DFT results

Formula & Case & Method & Remark & N–Si bond length [Å] & Surface–adsorbate N–Al bond length [Å] \\
\hline
β-Si$_{3}$N$_{4}$ (0001) with surface densities of 6.0 nm⁻² for NH$_{2}$ and 6.0 nm⁻² for NH & surface N atom (bonded to 2 Si, and to Al of the adsorbate; 1.5 Å below the adsorbate-free surface's top heavy atom) beside the adsorbed product of the step N-AlMeCl* + NH3 → N-AlCl(NH2)* + CH4 (earlier: AlMe2Cl monomer binds at N-H and loses Me as CH4), surface coverage 0.67 nm⁻² & r2SCAN+rVV10 & the product may have lower forms & 1.70 & 1.86 \\